[DFT (PBEsol)] cubic Al₃Li₁₂Si₄ (#220): formation energy = -0.2 eV/atom